First-principles data

Crystal & System & Method & Remark & Result \\
\hline
2H-MoS$_{2}$ (space group P63/mmc) with P replacing 2.08% of the S atoms (7.7×10²⁰ cm⁻³) & bulk layered material, ordered neutral dopants, lattice constants fixed at pristine r2SCAN+rVV10 values, SOC neglected & LAK on r2SCAN+rVV10 geometries & not checked against measurements & ε$_{v}$ − ε$_{F}$ 0.360 eV; ε$_{c}$ − ε$_{F}$ 1.363 eV \\
GaAs (F-43m) with Be on 6.25% of the Ga sites (1.4×10²¹ cm⁻³) & periodic array of neutral dopants, at the undoped r2SCAN lattice, no spin-orbit coupling & TASK on r2SCAN geometries & not checked against measurements & valence band maximum relative to the Fermi level in the undoped crystal with the same hole density and a uniform neutralising background 0.362 eV \\